Calculated properties

monoclinic Nb$_{4}$Pd$_{9}$Pt$_{3}$ [Cm, monoclinic] / PET-OMat-S (machine-learned potential) / shear modulus (Hill average) 84.33 GPa / Young's modulus (Hill average) 223.3 GPa / highest zone-centre vibration of the computed cell 212.2 cm⁻¹ / energy of mixing from NbPt3 and NbPd3 in the Pmmn structure -24.79 meV/atom / Poisson's ratio (Hill average) 0.324 / longitudinal speed of sound in a polycrystal 5.060 km/s
orthorhombic Sr$_{3}$Ga$_{4}$ [Immm, orthorhombic] / PET-OMat-S (machine-learned potential) / formation energy -0.4 eV per atom
(001)-oriented orthorhombic Ir$_{2}$Si surface [Pnma, orthorhombic], thickness t = 11.5 Å / HSE / work function 5.1 eV
orthorhombic ZnCd$_{5}$SnO$_{8}$ [Immm, orthorhombic] / SevenNet-l3i5 (machine-learned potential) / formation energy -1.2 eV per atom
tetragonal La$_{2}$Pt$_{2}$Pd$_{4}$B [I4/mmm, tetragonal] / WC / density of states within about 0.4 eV of the Fermi level 0.353 states/eV per atom
Ti2Mo2AlC3 [P3m1] / r2SCAN-L / density of states within about 0.4 eV of the Fermi level 0.421 states/eV per atom
Y6As2PS3 [P-1] / r²SCAN / density of states within about 0.4 eV of the Fermi level 0.309 states/eV per atom
orthorhombic NbCuSn [Pnma, orthorhombic] / optPBE-vdW (remark: doubtful: it includes the strain energy of another functional's geometry) / formation energy 0.0 eV per atom
cubic Ti$_{3}$Ga [Pm-3m, cubic] / r²SCAN / formation energy -0.3 eV per atom
(100)-oriented monoclinic Ba$_{2}$ThAg$_{2}$Se$_{5}$ surface [C2/m, monoclinic], thickness t = 19.0 Å / r²SCAN / ionization potential 4.4 eV
(11-20)-oriented trigonal Ti$_{2}$V$_{4}$W$_{3}$ surface [P-3m1, trigonal], thickness t = 8.7 Å / HSEsol / density of states within about 0.2 eV of the Fermi level 0.944 states/eV per atom
triclinic K$_{5}$Rb$_{3}$Th$_{2}$Se$_{8}$ [P1, triclinic] / HSE / density 3.698 g/cm³ / mean distance to the nearest neighbour 3.064 Å / lattice constant a 8.229 Å / lattice constant b 9.074 Å / lattice constant c 10.17 Å / mean distance from K to its 4 nearest neighbours 3.272 Å
monoclinic Sc$_{2}$Si$_{3}$Ge$_{3}$ [C2/m, monoclinic] / r²SCAN / formation energy -0.4 eV per atom
trigonal KAgZrF$_{6}$ [P312, trigonal] / GGA-PBEsol / calculated widest gap near the Fermi level 3.313 eV / calculated gap between filled and empty levels 3.313 eV
(11-20)-oriented rhombohedral In$_{3}$Ga$_{2}$PSb$_{4}$ surface [R3m, rhombohedral], thickness t = 8.8 Å / r²SCAN / calculated band gap 1.0 eV
monoclinic Li$_{4}$Ba$_{3}$Bi$_{4}$ [C2/m, monoclinic], bismuth-site germanium (6-fold site), site fraction 1/12 / r²SCAN / density of states within about 0.4 eV of the Fermi level 0.261 states/eV per atom
tetragonal Pd$_{9}$In$_{2}$Sb [P4/mmm, tetragonal], neutral palladium vacancy (site 4 of 4), 24-site supercell, all Δμ = 0 relative to the elemental phases / MS1 (remark: doubtful: it includes the strain energy of another functional's geometry) / formation energy 1.1 eV
(010)-oriented monoclinic Hf$_{2}$S$_{3}$ surface [C2/m, monoclinic], thickness t = 21.2 Å / SG4 / work function 3.9 eV
(100)-oriented tetragonal YCoSi surface [P4/nmm, tetragonal], thickness t = 3.9 Å / GGA-PBEsol / density of states within about 0.2 eV of the Fermi level 0.700 states/eV per atom
monoclinic Sc$_{2}$Ni$_{6}$Ge [C2/m, monoclinic] / OFR2 (remark: doubtful: it includes the strain energy of another functional's geometry) / formation energy -0.5 eV per atom
rhombohedral CsK$_{3}$Ac$_{4}$Cl$_{16}$ [R-3m, rhombohedral] / PET-MAD-S 1.6 (machine-learned potential) / volume 32 Å³ per atom
rhombohedral Be$_{17}$Zr$_{2}$ [R-3m, rhombohedral] / WC / density of states within about 0.4 eV of the Fermi level 0.164 states/eV per atom
IrCu [P4/nmm], (101) surface, 10.1 Å film / r²SCAN / work function 5.0 eV
orthorhombic PdPtSi$_{4}$ [Fdd2, orthorhombic] / MACE-MPA-0 (machine-learned potential) / transverse speed of sound in a polycrystal 2.786 km/s / elastic Debye temperature 368.2 K
monoclinic V$_{2}$Mo$_{2}$S$_{4}$Te$_{3}$Se [Pm, monoclinic] / HSE06+D3(BJ) / largest spin moment on one atom 1.329 μB
(10-10)-oriented rhombohedral NiRhF$_{6}$ surface [R-3, rhombohedral], thickness t = 5.7 Å / HSE / largest spin moment on one atom 1.794 μB
tetragonal BeCN$_{2}$ [I-4m2, tetragonal] / HSE / calculated band gap 4.9 eV
(110)-oriented fluorite-type PtSn$_{2}$ surface, thickness t = 4.6 Å / HSE12s+SOC / density of states within about 0.2 eV of the Fermi level 0.526 states/eV per atom
orthorhombic In$_{2}$S$_{3}$ (indium(III) sulfide) [Pbam, orthorhombic] / optB88-vdW / calculated widest gap near the Fermi level 1.156 eV / calculated gap between filled and empty levels 1.156 eV [lab value: In2S3 (β, I41/amd): band gap = 2.1 eV (indirect)]
K2PtTe2 [C2/m], neutral Pt vacancy, 35-atom cell, from the pure elements / LDA (remark: doubtful: it includes the strain energy of another functional's geometry) / formation energy 1.9 eV
monoclinic Ba$_{4}$Ca$_{5}$Se$_{3}$Te$_{6}$ [C2, monoclinic] / rev-vdW-DF2 (remark: doubtful: it includes the strain energy of another functional's geometry) / formation energy -1.8 eV per atom
orthorhombic ZrGe$_{2}$Si$_{3}$N$_{8}$ [Imm2, orthorhombic] / r²SCAN / calculated widest gap near the Fermi level 2.462 eV / calculated gap between filled and empty levels 2.462 eV